Calculated properties

HSE gives ordered Sn₁.₅Si₁.₅N₄ (Cc) a m_e* of 0.35 mₑ.
HSE predicts that the neutral O self-interstitial (Oᵢ) in SnB₂TiO₆ (R3̄) (40-atom supercell, elemental reference states) (remark: doubtful: it includes the strain energy of another functional's geometry) has a formation enthalpy of -0.34 eV.
r²SCAN predicts that Ca₂Cu₄ZnGe₃ (P4̄m2) has a DOS near E_F (about ±0.4 eV) of 0.385 states/eV per atom.
GGA-PBEsol predicts that Pb replacing Sn (Pb(Sn)) (site 1 of 2) in ordered Sn₀.₂₅Si₀.₂₅Ge₀.₅ (Pmc2₁) (1 out of 8) has a calculated E_LUMO − E_HOMO of 0.000 eV.
r²SCAN+rVV10 predicts that the (101) surface of TiNiGe2 (P4/nmm) (10.1 Å film) has a DOS near E_F (about ±0.2 eV) of 0.632 states/eV per atom.
HSE gives Li2HgBr4 (P-42m) a calculated largest E_g near the Fermi energy of 3.341 eV and a calculated E_LUMO − E_HOMO of 3.341 eV.
HSE gives Pt replacing Mg (Pt(Mg)) in cubic magnesium nitride (1 out of 24) a substitutional energy of 3.74 eV.
HSE gives Y8InSe4 (I4/m) a calculated band gap E_g of 0.00 eV.
TM gives LaSc₃Al₈ (Cm) a DOS near E_F (about ±0.4 eV) of 0.575 states/eV per atom.
r²SCAN predicts that In replacing Ga (In(Ga)) (site 4 of 5) in Ga₅AlNP₅ (Pm) (1 out of 10) has a substitutional energy of 0.57 eV.
GGA-PBEsol gives S substituting for Se (next to 4 Cr) in MgCr5Se8 (I-4m2) (1 in 16) an a of 7.420 angstrom, a length of lattice vector c of 10.49 angstrom, a doped-site bond distance d_avg, averaged over the 4 nearest neighbours of 2.406 angstrom and a ΔV/V (per-atom volumes) of -0.974 %.
r²SCAN predicts that Ca₂AuNi₃Ge₄ (P4̄m2) has an a of 4.160 angstrom and a length of lattice vector c of 9.837 angstrom.
GGA-PBEsol predicts that ordered Sc₀.₂₅Al₀.₇₅N (P4̄3m) has a G_H of 79.72 GPa, a Hill Young's modulus E_H of 208.8 GPa, an enthalpy of mixing ΔH_mix from the F4̄3m end members AlN and ScN of 79.69 meV atom⁻¹, a Voigt-Reuss-Hill Poisson ratio ν_VRH of 0.310, a longitudinal acoustic velocity (polycrystalline average) of 9.336 km/s and an isotropic aggregate V_S of 4.901 km/s.
r²SCAN predicts that a neutral vacancy on the Ti sublattice (V(Ti)) (next to 4 S and 2 Se) in a sheet of Hf₃Ti₂S₄Se₆ (30-atom simulation cell) (remark: doubtful: the cell, or its vacuum, may be too small for this result) has a mean radial shift ⟨Δr⟩ of the defect's first neighbours (negative if inward) of 0.206 angstrom and a maximum host-atom displacement of 0.693 angstrom.
r²SCAN gives the (100) surface of TbPd₂Ge₂ (I4/mmm) (d_slab = 8.4 Å) a surface energy per unit area of 1.36 J/m².
HSEsol predicts that CsAuH₃ (I4/mmm) has a calculated direct gap E_g,dir of 3.785 eV.
r²SCAN+rVV10+SOC gives Pb substituting for Ge in SrGeP2O8 (C2/m) (1 in 4) (remark: doubtful: it includes the strain energy of another functional's geometry) a substitutional energy of 3.41 eV.
GGA-PBEsol predicts that CaY₂TiP₄ (P2/m) has a DOS near E_F (about ±0.4 eV) of 0.222 states/eV per atom.
HSE predicts that Cu substituting for Mg in BaCa2Mg (P4/mmm) (1 in 8) has a substitutional energy of 0.32 eV.
HSE predicts that As replacing Se (As(Se)) in ordered SnSe₀.₂₅Te₀.₇₅ (P2/c) (1 out of 4) (remark: doubtful: it includes the strain energy of another functional's geometry) has a substitutional energy of 0.57 eV.
LDA predicts that the (101̄0) surface of Hf₂ZnC (P6₃/mmc) (d_slab = 5.6 Å) has a calculated band gap E_g of 0.00 eV.
PET-OMat-S (machine-learned potential) gives MnAl₅ (P6₃22) a mean atomic volume of 14.4 Å^3/atom.
r²SCAN predicts that the (001) surface of orthorhombic platinum silicide (Pnma) (d_slab = 8.9 Å) has a vacuum work function of 4.93 eV. Experiment gives PtSi (Pnma) a work function of 4.97 eV.
HSE gives a neutral vacancy on the Pt sublattice (V(Pt)) (site 3 of 3) in Pt₅Ag₃ (Cmmm) (32-atom supercell, Pt-rich conditions) (remark: doubtful: it includes the strain energy of another functional's geometry) a formation enthalpy of 1.07 eV.
HSE gives Zr replacing Sc (Zr(Sc)) in Mg₉LaSc₂ (C2/m) (1 out of 6) a DOS near E_F (about ±0.4 eV) of 0.682 states/eV per atom.
r²SCAN gives TmAuSn (F-43m) a DOS near E_F (about ±0.2 eV) of 2.956 states/eV per atom, a ⟨v_F⟩ of 0.682 10⁵ m/s, a spin polarisation near the Fermi level of -91.15 % and a largest local spin magnetic moment μ_spin of 1.625 Bohr magnetons.
PET-OMat-S (machine-learned potential) predicts that a neutral As vacancy (site 1 of 4) in In2PAs (P3m1) (48-atom cell, from the pure elements) has a formation enthalpy of 2.01 eV.
r²SCAN predicts that Hf₂Te₃ (R3̄) has an a of 7.014 angstrom and a length of lattice vector c of 19.80 angstrom.
r²SCAN+rVV10 predicts that Te replacing Al (Te(Al)) in double perovskite strontium aluminum niobate (1 out of 4) has a substitutional energy of 10.39 eV.
r²SCAN gives a neutral O interstitial in VPt4Ni3 (I4/mmm) (32-atom cell, from the pure elements) (remark: doubtful) a formation enthalpy of 0.49 eV.
r²SCAN predicts that LaRuIrB2 (I-4m2) has a calculated band gap E_g of 0.00 eV.
r²SCAN+D3(BJ) gives a neutral vacancy on the Nb sublattice (V(Nb)) in NbWS₃Se (Pm) (36-atom supercell, elemental reference states) a formation enthalpy of 6.92 eV.